Simulation summary

Compound & Symmetry & System & Theory & Remark & Result \\
\hline
Mg2Ir5ZnB2 & P4/mbm & r2SCAN structure & HSE06 + Boltzmann transport with a constant relaxation time & the same calculation in r2SCAN missed its lab check on Hall coefficients for a constant mean free path; a component's sign depends on the scattering that is assumed; so anisotropic that a polycrystal's value can lie far from the mean & ordinary weak-field Hall coefficient at 295 K (negative if electron-like) (field along a) 1.47 ×10⁻¹⁰ m³/C; ordinary weak-field Hall coefficient at 295 K (negative if electron-like) (field along c) 1.39 ×10⁻¹⁰ m³/C; ordinary weak-field Hall coefficient at 295 K (negative if electron-like) (averaged over directions) 1.45 ×10⁻¹⁰ m³/C \\
gaseous ZrCpMe & - & name: (cyclopentadienyl)(methyl)zirconium & B2GP-PLYP-D3(BJ)//ωB97X-D3(BJ) & not checked against measurements; a ground state's spin is unsure & adiabatic electron affinity 0.41 eV; anion vertical detachment energy 0.42 eV \\
dried a-SiO$_{2}$ substrate with strained Si exposed at the surface and free OH at 1.4 groups/nm² & - & reaction Si3H8 → SiH(SiH3)2* + H* (opening one of the surface's Si-O bonds), at a gas pressure of 10 Pa, in a 1.45 nm² simulation cell & transition-state theory on rev-vdW-DF2//r2SCAN+rVV10 & this method missed its lab check on sticking probabilities; one patch of a glass that a learned potential made; the product can fall back, so it assumes a further step that takes 1 s; the slab has a lower form & log10 of the net rate per site in s⁻¹, ignoring competing reactions (150 °C) -1.8; log10 of the net rate per site in s⁻¹, ignoring competing reactions (250 °C) -1.7; log10 of the net rate per site in s⁻¹, ignoring competing reactions (350 °C) -2.0; log10 of the net rate per site in s⁻¹, ignoring competing reactions (450 °C) -3.3 \\
Ti at the (11-22)[1-100] symmetric tilt grain boundary in hcp Ru & - & 1.06 solute atoms per nm² & RPBE & the same calculation in r2SCAN missed its lab check & segregation energy from its most stable site in bulk Ru (negative if bound) (most stable site) -0.28 eV \\
initially bare Cu(110), after adsorbing 11.2 I per nm² & - & 0.72 nm² cell & r2SCAN+rVV10 & a rebuilt layer, which a real surface needn't reach; from a provisional projection & mean I-Cu ICOHP (added I bonded to 3 Cu) -1.24 eV; mean I-Cu bond order ICOBI (added I bonded to 3 Cu) 0.20 \\
second transition state in the aqueous cleavage of the Si-Si bond of SiH(OH)-Si on an edge of a ten-atom cage cut from silicon and capped with H, as on a (100) face (a cluster model of silicon) by OH⁻ & - & 3 further explicit waters, etchant at 1 mol/L, associative path; at this point: Si-Si breaks & B3LYP-D4/C-PCM & - & Si-Si distance (bond to the leaving group) 2.496 Å; magnitude of the imaginary frequency 78 cm-1 \\
polar Pca2₁ Hf$_{0.5}$Zr$_{0.5}$O$_{2}$ containing Al on 6.25% of cation sites together with compensating O-site vacancies on 1.56% of O sites & - & film constrained in plane to the (001) net of the polar phase, biaxially strained by +2%, own lowest-energy orientation, alloy modeled by one Hf$_{15}$Zr$_{15}$Al$_{2}$O$_{63}$ SQS & DFT (LDA) & not checked against measurements & energy relative to the polar Pca21 film -11.9 meV per formula unit \\
substitutional Hf on one Si site 4.4 Å below the Si-terminated C54-TiSi$_{2}$(111) surface & - & lattice parameters a < b < c & r2SCAN+rVV10 on rescaled rev-vdW-DF2 geometries & the same calculation in rev-vdW-DF2 missed its lab check on pure metals; the clean surface is partly reconstructed & substitution energy (Hf taken from solid Hf, Si returned to solid Si) 1.20 eV \\
otherwise H-covered Si(110) & - & band of the antisymmetric Si-H stretch of SiH3 bonded to Ge (one mode per cell) at the reacting site after the step SiH4(g) → SiH3* + H* (at two bonded surface atoms (bare Ge and bare Ge)), 1.3 nm² cell & rev-vdW-DF2 & not checked against measurements; the product may have lower forms & infrared intensity (per cell, field normal to the surface) 0.2 km/mol \\
nickel adatom on free-standing single-layer phosphorene & - & - & hybrid DFT (HSE06) & the carrier is lower when delocalised; the same atoms are lower as another defect; such values missed their lab check & transition level above valence band (0/-1) 1.95 eV; transition level below conduction band (0/-1) -0.35 eV; transition level relative to the vacuum level (0/-1) -3.51 eV \\
SiMe2Cl2 adsorbed on hydroxylated monoclinic ZrO2(-111), with 4.5 bridging OH per nm² & - & molecular adsorbate, areal density 0.75 nm⁻² & rev-vdW-DF2//r2SCAN+rVV10 & not checked against measurements; partly dissociated, with a bond stretched by over 18%; at best metastable, as a reacted form is lower in r2SCAN+rVV10; a bond of the surface opens & adsorption energy (negative if bound) -0.64 eV \\
HBr-covered rutile TiO$_{2}$(110) (2.6 HBr/nm², initially bare) & - & in-plane supercell area: 1.15 nm2 & r2SCAN+rVV10 & sensitive to the slab's thickness & shift of the vacuum level from the unmodified surface (against the potential deep in the slab) 0.47 eV \\